At the r2SCAN level, SmOs2 in P63/mmc shows a volume of 18.4 Å³ per atom. At the r²SCAN+rVV10 level, As2S3 in Pnma shows a mean Bader basin volume (As) of 17.9 Å³ and a mean Bader basin volume (S) of 24.8 Å³. According to r²SCAN+U, WP2O7 in P21 has an electron effective mass of 8.30 electron masses. According to r2SCAN, Cu6TiTaS8 in P-4m2 has an electrons per atom (filled shells, Cu 3d) of 9.6, a band centre from the Fermi level (filled shells, Cu 3d) of -2.01 eV, an electrons per atom (filled shells, Ti 3d) of 3.0, a band centre from the Fermi level (filled shells, Ti 3d) of -2.42 eV, an electrons per atom (filled shells, Ta 5d) of 4.0 and an electrons per atom (filled shells, S 3p) of 4.7. According to r2SCAN, Nb6WAl in Amm2 has a plasma frequency of 4.02 eV, a rms Fermi velocity of 3.80 ×10⁵ m/s, a resistivity times mean free path of 12.8 ×10⁻¹⁶ Ω m², a lowest plasma frequency of 3.25 eV, a highest plasma frequency of 4.94 eV and a resistivity times mean free path along best axis of 8.81 ×10⁻¹⁶ Ω m². At the r2SCAN level, ErCr2Si2 in I4/mmm shows a largest spin moment within a sphere without 4f moments of 2.81 μB. According to r2SCAN, CrFeIr6 in P4/mmm has a colour CIELAB (L*) of 86, a colour CIELAB (a*) of 0.00, a colour CIELAB (b*) of -1 and a colour CIELAB (C*) of 1. According to r2SCAN, W3MoCr4 in P4/mmm has a nearest neighbours (Mo–Cr) of 2.60 Å and a nearest neighbours (W–Cr) of 2.61 Å. At the r2SCAN level, Rh2SnSi in P21/c shows an electrons per atom (filled shells, Si 3p) of 2.6 and a band centre from the Fermi level (filled shells, Si 3p) of -3.94 eV. At the r²SCAN+rVV10 level, KSnS4 in P21/c shows a volume of 26.7 Å³ per atom. According to r2SCAN, BaPt4Zn6 in P-6m2 has a states at Fermi level with spin-orbit coupling of 0.36 per eV per atom. According to r²SCAN+rVV10, NaAgMnTe2 in P3m1 has a calculated band gap of 1.18 eV. According to r2SCAN, Li2NdTmSe4 in P2/m has a formation energy of -1.93 eV per atom. At the r2SCAN level, La2ScGa2 in C2/m shows a mean Bader charge (La) of 1.13 e, a mean Bader charge (Sc) of 1.29 e and a mean Bader charge (Ga) of -1.78 e. According to r2SCAN, V6NiPd in Pm-3 has an electrons per atom (filled shells, V 3d) of 4.0, a band centre from the Fermi level (filled shells, V 3d) of -1.74 eV, an electrons per atom (filled shells, Ni 3d) of 8.7, a band centre from the Fermi level (filled shells, Ni 3d) of -2.58 eV, an electrons per atom (filled shells, Pd 4d) of 9.1 and a band centre from the Fermi level (filled shells, Pd 4d) of -4.72 eV. According to r²SCAN+rVV10, BaRuAs in P4/nmm (remark: metallic, and in good metals electrons carry most of the heat) has an electronic thermal conductivity by Wiedemann Franz at 300 K (r2SCAN) of 13 W/(m K), a bulk over shear modulus of 1.81, a longitudinal sound speed of 3.14 km/s, a transverse sound speed of 1.77 km/s, a mean sound speed of 1.97 km/s, a Debye temperature of 192 K and a minimum lattice thermal conductivity of 0.40 W/(m K).